Task: estimate the PET-OMat-S (machine-learned potential) result for the (1 0 1) surface of Ta4HfSi3 (No. 140) (11.3-Å-thick slab).
Answer: surface energy γ 1.92 J m-2

Task: estimate the PET-OMAD-S (machine-learned potential) result for the (11-20) surface of AgLiC2 (No. 187) (9.4-Å-thick slab).
Answer: surface energy γ 0.24 J m-2

Q: What does HISS give for the (110) surface of SrScAgSSe2 (Cmcm) (3.8 Å film)?
A: The CBM depth below vacuum is 3.11 eV.

Task: estimate the HSE06 result for a neutral Rh-on-Al antisite (8-fold site) in RhAl3 (P42/mnm) (32-atom cell, Rh-rich) (remark: doubtful: it includes the strain energy of another functional's geometry).
Answer: ΔEf -1.41 eV

Q: What does EV93 give for Re substituting for Nb in monoclinic AlNbO4 (C2/m) (1 in 6)?
A: The net spin magnetic moment per cell is 2.002 μ_B and the largest atomic spin magnetic moment is 1.492 μ_B.

Task: estimate the r²SCAN result for the neutral O_i defect in LuH3 (No. 165) (supercell of 24 atoms, under hydrogen-rich conditions).
Answer: ΔEf -3.18 eV

Q: What does HSE06 give for the (10-10) surface of Y3MgN (No. 167) (7.9-Å-thick slab)?
A: The D(E) averaged from about 0.2 eV below to about 0.2 eV above EF is 0.619 states/eV per atom.

Task: estimate the PBEsol result for Mo substituting for Zr (14-fold site) in Zr5Si3 (Fmmm) (1 in 20).
Answer: D(E) averaged from about 0.4 eV below to about 0.4 eV above EF 0.870 states/eV per atom

Task: estimate the r²SCAN result for a neutral Ge vacancy (site 2 of 8) in TaW2MoGe8 (Pm) (24-atom cell).
Answer: D(E) averaged from about 0.4 eV below to about 0.4 eV above EF 0.359 states/eV per atom

Task: estimate the PBEsol result for the Pb_Sb defect in CeSb (No. 225) (sublattice concentration 1/16) (remark: doubtful).
Answer: net spin magnetic moment per cell 11.81 μ_B

Q: What does PBEsol give for the neutral La_Ga defect in Ga3La (No. 194) (24 atoms per supercell)?
A: The D(E) averaged from about 0.4 eV below to about 0.4 eV above EF is 0.410 states/eV per atom.

Q: What does TM give for the (1 0 1) surface of Al3CuPd2 (No. 123) (8.6-Å-thick slab)?
A: The D(E) averaged from about 0.2 eV below to about 0.2 eV above EF is 0.422 states/eV per atom.

Task: estimate the r²SCAN result for Ga2ZnMgSr (No. 119).
Answer: cell volume per atom 21.9 Å3/atom

Q: What does r²SCAN+D3(BJ)-ATM give for the neutral Vac_Pd defect (site 3 of 7) in Sn2Pd13 (No. 2) (30 atoms per supercell)?
A: The D(E) averaged from about 0.4 eV below to about 0.4 eV above EF is 0.911 states/eV per atom.

Task: estimate the SevenNet-l3i5 (machine-learned potential) result for the Pt_Pd defect in PdU2S4 (No. 43) (sublattice concentration 1/4).
Answer: substitution energy E_sub 0.16 eV

Task: estimate the HISS result for a neutral Pd-on-In antisite in YPd9In2 (P4/mmm) (24-atom cell).
Answer: D(E) averaged from about 0.4 eV below to about 0.4 eV above EF 0.434 states/eV per atom

Task: estimate the r²SCAN result for the (100) surface of AgCd2GaSe4 (I-42m) (15.0 Å film).
Answer: calculated electronic band gap 1.12 eV
In experiments on bulk AgCd2GaSe4 (phase not stated), the band gap is 1.74 eV (77 K, approximate value).

Task: estimate the r²SCAN result for the neutral Ti_Si defect (site 8 of 8) in NiTi5Zr2Si8 (No. 6) (32 atoms per supercell).
Answer: D(E) averaged from about 0.4 eV below to about 0.4 eV above EF 0.575 states/eV per atom

Task: estimate the HSE06 result for the (1 0 0) surface of ordered Mg0.6Hg0.4Se (No. 119) (6.4-Å-thick slab).
Answer: CBM depth below vacuum 3.88 eV

Q: What does SOGGA give for the (0 1 0) surface of RbSbF3Br (No. 2) (20.4-Å-thick slab)?
A: The ionization potential is 5.88 eV.

Q: What does SCAN+rVV10 give for the neutral Vac_Ni defect in Al2NiPd3Zr2 (No. 156) (32 atoms per supercell)?
A: The D(E) averaged from about 0.4 eV below to about 0.4 eV above EF is 0.561 states/eV per atom.

Q: What does PBEsol give for IrTiY2Si2 (No. 115)?
A: The D(E) averaged from about 0.4 eV below to about 0.4 eV above EF is 0.792 states/eV per atom, the degree of spin polarisation around EF is -0.61 % and the largest atomic spin magnetic moment is 0.098 μ_B.

Task: estimate the PBEsol result for the Ga_Sn defect in NiAs-type CuSn (sublattice concentration 1/16).
Answer: D(E) averaged from about 0.4 eV below to about 0.4 eV above EF 0.292 states/eV per atom

Q: What does MACE-MPA-0 (machine-learned potential) give for AlGaNP (No. 26)?
A: The bulk modulus K is 94 GPa.

Task: estimate the r²SCAN result for Ta substituting for Re in Ca3ReO6 (P21/c) (1 in 4).
Answer: cell parameter a 5.534 Å, b lattice parameter 5.815 Å, unit-cell edge length c 9.727 Å, mean distance between the dopant and its 6 nearest neighbours 1.995 Å and relative change in volume per atom 0.514 %

Q: What does HSE06 give for SrLaAuSTe2 (Cmcm)?
A: The calculated largest gap near EF is 1.455 eV and the calculated electronic gap between occupied and empty levels is 1.455 eV.

Task: estimate the PBEsol result for the P_O defect (site 1 of 3) in ZnSr2O3 (No. 62) (sublattice concentration 1/24).
Answer: substitution energy E_sub 4.88 eV

Q: What does r²SCAN+rVV10 give for a neutral B-on-Fe antisite in Ti2FeRh5B2 (P4/mbm) (40-atom cell)?
A: The D(E) averaged from about 0.4 eV below to about 0.4 eV above EF is 0.599 states/eV per atom, the degree of spin polarisation around EF is -33.14 %, the net spin magnetic moment per cell is 9.713 μ_B and the largest atomic spin magnetic moment is 3.457 μ_B.

Q: What does EAM (force field) give for Ti2Fe (I4/mmm) (remark: doubtful: it relaxed to a cell whose proportions differ from the given one's by over 8%)?
A: The elastic constant C44 is 84.00 GPa, the polycrystalline Poisson's ratio ν (Hill average) is 0.357, the longitudinal sound speed in the polycrystalline material is 5.732 km s⁻¹, the polycrystalline transverse sound velocity is 2.699 km s⁻¹ and the θD from the mean sound velocity is 365.8 K.

Task: estimate the PBEsol result for the (1 0 0) surface of Ag2Pd5Sc (No. 139) (9.9-Å-thick slab).
Answer: D(E) averaged from about 0.2 eV below to about 0.2 eV above EF 0.549 states/eV per atom

Q: What does PBEsol give for MnFe2GeN (No. 140) (remark: not the ground state)?
A: The cell volume per atom is 10.0 Å3/atom.

Task: estimate the N12 result for ZnAlAsS (R3m).
Answer: conduction-band effective mass 0.18 m_0